formula	space group	theory	remark	result
Sc4IrCuZn2	R-3m	DFT-r2SCAN	-	ρ 6.710 g/cm^3; average nearest-neighbor distance 2.816 angstrom; cell length a 4.628 angstrom; c-axis lattice parameter 22.67 angstrom; average distance from the Sc site to its first coordination shell 2.949 angstrom
L21 Co₂FeSn	-	WC	doubtful: the average over energy may be far from the value at the Fermi level itself, and can even change the other way	electronic DOS in a window of about ±0.2 eV centered on the Fermi energy 1.389 states/eV per atom; mean Fermi velocity ⟨v_F⟩ 1.858 10⁵ m/s; electron spin polarization in an energy window around E_F -72.98 %